Calculated properties

Formula & Symmetry & Case & observed & Theory & Remark & net magnetic moment μ [μB/atom] \\
\hline
Mn₂FeTe₃ & R32 & biaxially strained by -0.75% in the (0001) plane & - & DFT (PBE) & - & 1.59 \\
α-Fe & - & 8 GPa & Fe (Im-3m) at ambient pressure: saturation moment per atom = 2.22 μB (bulk) & DFT (r2SCAN) & - & 2.58 \\
Ni20B6Sn3 & Fm-3m & -3% uniaxial strain along [111] & - & DFT (PBEsol) & doubtful & 0.00 \\
Fe₂Co₇Ni & P3m1 & +4.5% (0001) biaxial strain, out-of-plane dimension fixed & - & DFT (PBE) & - & 1.78 \\
PdNi & P-6m2 & +0.75% biaxial strain in the (10-10) plane & - & AM05 & - & 0.54 \\
Mn₂CoNi & P4/mmm & - & - & TPSS & - & 2.23 \\
Sc₃V₃Tl₂C₂ & P4̄m2 & biaxially strained by +0.5% in the (110) plane & - & DFT (LDA) & - & 0.28 \\
MnCoNi₆ & P4/mmm & - & - & DFT (PBE) & - & 1.13 \\